First-principles data

According to optB88-vdW//rev-vdW-DF2, splitting of chemisorbed PH2 into adsorbed PH and a hydrogen adatom on Al-terminated θ-CuAl2(001) (remark: the same calculation in rev-vdW-DF2 missed its lab check) has a forward activation barrier from the adsorbed reactant of 0.45 eV.
According to r²SCAN-D4//ωB97X-D3(BJ), the gas-phase dissociative ionization e⁻ + TaCl4(NHMe) → TaCl3(NHMe) + Cl⁺ + 2 e⁻ (remark: not checked against measurements) has a 0 K thermochemical threshold energy of 17.01 eV.
At the rev-vdW-DF2 level, CH3CC adsorbed on Si-terminated TaSi2(10-12) shows a closest C(ads)–Si(surf) contact of 1.87 Å, a closest C(ads)–Ta(surf) contact of 2.33 Å, a longest C-C bond length in the adsorbate of 1.51 Å and a d(C–H) in the adsorbate of 1.10 Å.
At the r²SCAN+rVV10 on r²SCAN geometries level, brittle cleavage along a (111) sheet of V solutes occupying Al lattice sites in aluminum (Fm-3m) (3.63 V per nm² or 1 per 4 primitive cells of the plane, neutral cell, cut between atomic planes 2.30 Å apart) (remark: not checked against measurements) shows a change in rigid work of separation per V atom relative to the pure crystal of 0.42 eV, a peak cohesive stress in unrelaxed cleavage, approximated by the stress at r2SCAN's peak-stress opening of 15.7 GPa and a relative change in maximum cleavage stress with respect to the pristine crystal, estimated at the separation where the r²SCAN traction peaks of 12.3 %.
At the LAK ΔSCF on r²SCAN geometries level, an O atom (of a hydroxyl; neighbours Zn at 1.99 Å (which has 4 O), In at 2.32 Å (6 O); H at 0.962 Å; 0.96 Å from the defect) at interstitial H (charge -1; as a hydroxyl; nearest metals Zn at 2.5 Å, Ga at 2.7 Å, Ga at 2.8 Å, Zn at 2.8 Å and In at 2.9 Å) in melt-quenched amorphous InGaZnO4 (quench rate 3 K/ps) (remark: a learned potential made the glass; metals trap two of the electrons, and in HSE06 such forms are almost never as stable as charge +1; without the cell's charged background, about 0.2 eV higher per unit of positive charge) shows an O 1s core-level shift (CLS) from the mean O binding energy in the pristine film of 0.38 eV.
According to r²SCAN+rVV10, an Ir(110) substrate with a pseudomorphic Ti coating has a film strain from lattice misfit, fcc (110) at the same volume per atom as the unstrained state (positive for tension) of -6.4 %.
According to r²SCAN+rVV10 with HSE06 band edges, a chlorine-on-selenium substitution in α-germanium monoselenide (Pnma) (in the growth that favours it most, with chemical potentials relative to the elements of -1.44 eV for Cl and -0.45 eV for Se) (remark: not checked against measurements) has a charge-state +1 formation energy (EF at the VB maximum) of 0.17 eV, a charge-state -1 formation energy (EF at the VB maximum) of 2.59 eV and a defect formation enthalpy with the Fermi energy at midgap of 0.85 eV.
At the r²SCAN level, an In atom (bonded to 6 O at 2.14 to 2.44 Å) in amorphous In-Zn mixed oxide with a molar In-to-Zn ratio of 1:1 (defect-free, quenched sample 2) (remark: such values missed their lab check, which had only other elements; a learned potential made the glass; the sign means little, as η is near 1) shows a ¹¹⁵In C_Q of -187 MHz and an asymmetry parameter of the nuclear quadrupole interaction of 0.95.
At the B2GP-PLYP-D3(BJ)//ωB97X-D3(BJ) level, gaseous TaCl4(OSiH3) (name: tetrachloro(siloxo)tantalum) (remark: not checked against measurements) shows a vertical IE of 10.93 eV, an adiabatic ionisation potential (AIP) of 9.80 eV, an EA_v of 1.84 eV, an adiabatic electron affinity EA_ad of 2.17 eV and a vertical detachment energy of the anion of 2.53 eV.
According to r²SCAN+rVV10, SiHMe3 adsorbed on 4H-SiC(0001), with one H on each top Si atom (coverage 1.02 per nm², intact) has a deformation energy of the surface of 0.00 eV, a deformation energy of the adsorbate of 0.00 eV, an adsorbate-surface interaction energy relative to the deformed fragments of -0.25 eV and a non-local van der Waals contribution to the adsorption energy of -0.22 eV.
According to r²SCAN+rVV10//rev-vdW-DF2, NO* dissociation to N* and O* on the Si-terminated NiSi2(111) surface (remark: the same calculation in rev-vdW-DF2 missed its lab check; the surface itself rearranges) has a forward activation barrier from the adsorbed reactant of 0.40 eV.
According to HSE06 ΔSCF, an O atom (bonded to 2 Si at 1.63 to 1.64 Å with an angle of 129°; 6.0 Å into the amorphous SiO2 from the interface) in a stack of amorphous SiO2 with an amorphous Hf0.5Zr0.5O2 overlayer (remark: atoms' shifts narrowly missed their lab check; one small model of the interface; includes this model's interface dipole) has a ΔBE(O 1s) vs. the amorphous Hf0.5Zr0.5O2 interior mean of 1.80 eV.
According to ωB97X-D3(BJ), the gas-phase ligand exchange RhCl3 + AlH(CH3)2 → RhHCl2 + Al(CH3)2Cl has an internuclear distance of the reacting Al–H bond in the second reactant of 1.59 Å, a second-reactant Mayer bond order for the Al–H bond that undergoes reaction of 0.94 and a Hirshfeld charge at the Al center of the second reactant of 0.55 e.
According to r²SCAN, an O atom (bonded to 2 Ga and 1 Zn; 3.02 Å from the defect) at an O vacancy holding one H (charge +1; as H on metal; the missing O was bonded to 3 Ga; nearest metals Ga at 1.8 Å, Ga at 2.3 Å, Ga at 2.8 Å, Ga at 3.0 Å and Ga at 3.1 Å) in amorphous phase of In-Ga-Zn-O with 1:4:1 cation stoichiometry (remark: such values missed their lab check; a learned potential made the glass) has an electric quadrupole coupling constant C_Q of the O-17 nucleus of 5.12 MHz and an asymmetry parameter of the nuclear quadrupole interaction of 0.72.
According to PBEsol (partly with r²SCAN force constants) + T-matrix and Boltzmann transport, an antimony-on-indium substitution in indium(III) phosphide (neutral, 1e20 defects/cm³) (remark: the same calculation in r2SCAN missed its lab check; from a small supercell, whose images affect the defect strongly; the force constants are rough) has a κL reduction at room temperature of 70 % and an extra thermal resistivity at room temperature of 46 m K/kW.
According to ωB97M-V//ωB97X-D3(BJ), gaseous ReO3Br (name: bromotrioxorhenium) (remark: not checked against measurements; unsure, as CCSD(T) disagrees) has an EA_v of 1.75 eV and a vertical detachment energy of the anion of 2.78 eV.
At the r²SCAN + Boltzmann transport with a constant relaxation time level, Y3Tl5 (Cmcm) (r2SCAN structure, axes b < a < c) (remark: this method missed its lab check on Hall coefficients for a constant mean free path; a component's sign depends on the scattering that is assumed) shows an ordinary Hall effect (OHE) coefficient in a weak a-axis magnetic field at 295 K (negative for electrons) of -0.524 ×10⁻¹⁰ m³/C, an ordinary RH at 295 K (H ∥ b, low-field limit, negative if electron-like) of -7.86 ×10⁻¹⁰ m³/C, an ordinary Hall coefficient R0 in the low-field limit (T = 295 K, H ∥ c, negative for electrons) of -7.28 ×10⁻¹⁰ m³/C and an orientationally averaged weak-field ordinary Hall coefficient at 295 K of -5.22 ×10⁻¹⁰ m³/C.
At the r²SCAN ΔSCF on HSE06 geometries level, a Si atom (bonded to 4 O at 1.57 to 1.74 Å; 2.4 Å from the defect's centre; 2.1 Å into the amorphous SiO2 from the interface) at interstitial H (charge +1; 3.0 Å into the amorphous SiO2 from the interface) in a stack of SiO2 on Si(110) (remark: atoms' shifts narrowly missed their lab check; one small model of the interface; the frozen core made Si's shifts 12% too large in test molecules; includes this model's interface dipole) shows a Si 2p core-level shift relative to the mean binding energy inside defect-free Si of 4.91 eV.
At the ωB97M-V/SMD//B3LYP-D4 with 12 explicit outer waters level, the acid dissociation [MoO2(OH)(H2O)3]⁺(aq) ⇌ [MoO2(OH)2(H2O)](aq) + H2O + H⁺(aq) (remark: this method missed its lab check; the method's mean absolute error on like measurements is 1.6 log units) shows a dissociation constant (pKa, 25 °C) of 4.0 and a standard Gibbs energy of reaction (ΔrG°) at 25 °C of 22.8 kJ mol⁻¹.
At the RPBE//PBE0-D3(BJ) level, the gas-phase reaction ZrBr3 → ZrBr2 + Br (remark: not checked against measurements; a ground state's spin is unsure) shows a 298 K enthalpy of reaction of 420.7 kJ mol⁻¹.
At the HSE level, a carbon-on-nitrogen substitution in aluminum nitride (charge +2, spin 1/2, about Cs symmetry, nucleus: Al with 3 N at 1.85 to 1.88 Å and 1 C at 1.95 Å, 1.95 Å from the atom with the most spin) (remark: this charge is never the stable one; the ground state is unsure; the isotropic part lacks core polarization) shows a principal ²⁷Al hyperfine coupling of smallest magnitude of -20.6 MHz, an intermediate-magnitude principal value of the ²⁷Al hyperfine tensor of -21.1 MHz and an aluminum-27 A-tensor principal value with the largest magnitude of -21.9 MHz.
According to optB88-vdW//rev-vdW-DF2, CH3Cl(a) → CH3(a) + Cl(a) on the Mo(110) facet (remark: the same calculation in rev-vdW-DF2 missed its lab check) has a forward activation barrier from the adsorbed reactant of 0.23 eV and an energy of the activated complex relative to the reactant in the gas phase of -0.47 eV.
According to HSE06-D3(BJ)//r²SCAN+rVV10, the reaction Al-O-H* + HfCl4 → Al-O-HfCl3* + HCl (next cycle's ligand exchange; following O-H* + AlMe3 → O-AlMe2* + CH4 and then O-AlMe2* + H2O → O-AlMe(OH)* + CH4 and then O-AlMe(OH)* + H2O → O-Al(OH)2* + CH4; the grafted Al is bonded to one O and one OH of the surface) on α-cristobalite SiO2(101) with 4.9 single silanols per nm² (1.63 nm² cell) (remark: r2SCAN+rVV10 missed its lab check on barriers) has an activation energy from the adsorbed state of 1.12 eV, a ΔETS with reactants at infinite separation as reference of -0.71 eV, a backward barrier from the adsorbed products of 0.02 eV and an energetic span of the reaction path, desorption included (largest rise from any state to a later one) of 1.36 eV.
According to r²SCAN+rVV10, polar orthorhombic ZrO2 whose cation sites are 6.25% Al and 6.25% Y, with 3.12% of the O sites vacant to compensate (stress-free, one quasi-random Zr28Al2Y2O62 cell) (remark: not checked against measurements; a more distorted form of the stress-free polar phase is lower) has a one third of the trace of the optical dielectric tensor of 4.83.